DFT results

crystal	symmetry	functional	calculated electronic band gap [eV]
TlBr2F	C2/m	HSE06	2.55